Computed values

[DFT-HSE06] In3Ga3PAs5 in Pm, Ge substituting for In (next to 2 As and 2 P), 1 in 6 (remark: doubtful): energy of substitution = 1.6 eV
[DFT-HSE06] tetragonal HfSb2 in No. 140, Ta_Hf center, site fraction 1/8: energy of substitution = 1.1 eV